First-principles data

Q: What does r²SCAN give for Zr2ZnGa2 (Fdd2)?
A: The EFG Vzz (Zr) is -2.18 ×10²¹ V/m², the quadrupole asymmetry parameter for zirconium is 0.16, the modulus of the zirconium nuclear quadrupole coupling e²Qq/h is 9.29 MHz, the highest nuclear quadrupole resonance frequency of zirconium is 2.77 MHz, the EFG Vzz (Zn) is 1.97 ×10²¹ V/m² and the quadrupole asymmetry parameter for zinc is 0.58.

Q: What does r²SCAN give for tetragonal ZrNi4Al8 (I4/mmm)?
A: The EFG Vzz (Zr) is 1.12 ×10²¹ V/m², the quadrupole asymmetry parameter for zirconium is 0.00, the modulus of the zirconium nuclear quadrupole coupling e²Qq/h is 4.76 MHz, the highest nuclear quadrupole resonance frequency of zirconium is 1.43 MHz, the EFG Vzz (Ni) is -3.29 ×10²¹ V/m² and the quadrupole asymmetry parameter for nickel is 0.25.